Simulation summary

Compound	Symmetry	System	Method	Remark	Result
Sc2Co2Si(010) surface	C2/c	10.0 Å film	HSE12s	doubtful: it includes the strain energy of another functional's geometry	surface energy 1.73 J/m²
Zr2NiSi2	C2/m	-	PET-OMat-S (machine-learned potential)	-	bulk modulus 153 GPa
Be4CoAl	F-43m	neutral Co vacancy, 48-atom cell	PBEsol+DMFT	-	largest lasting moment of a d shell in the paramagnet 0.095 μB; largest instantaneous moment of a d shell 1.299 μB
WRu2Si(110) surface	P4/mmm	8.1 Å film	HSE	doubtful: it includes the strain energy of another functional's geometry	surface energy 2.81 J/m²
Na2AgPbCl6	R3	-	GGA-PBEsol	-	density of states within about 0.4 eV of the Fermi level 0.268 states/eV per atom
CaOBr	-	Se-on-Br substitution in a sheet, 1 in 8	HSE	-	lattice constant a 4.444 Å; lattice constant b 6.338 Å; height between the outermost atoms 6.295 Å; mean distance from the doped site to its 3 nearest neighbours 2.993 Å; change in area per atom -0.473 %
CaPdIn	P31m	neutral H at an interstitial site, 27-atom cell	WC	-	density of states within about 0.4 eV of the Fermi level 0.506 states/eV per atom
K2SiAs2	Ibam	-	vdW-DF3-opt1	-	volume 28.6 Å³ per atom
silica (SiO2)	Cc	Br-on-O substitution (site 2 of 4), 1 in 24	GGA-PBEsol	-	net spin moment of the cell 1 μB; largest spin moment on one atom 0.124 μB
HfZr4N	P-1	-	r²SCAN	-	formation energy -0.68 eV per atom
Ag3O	P-31m	neutral O monovacancy, 24-atom cell	MS0	-	density of states within about 0.4 eV of the Fermi level 0.145 states/eV per atom
GaAlSe3	C2/m	freestanding sheet, 2 layers	r2SCAN+D3(BJ)	-	ionization potential 6.26 eV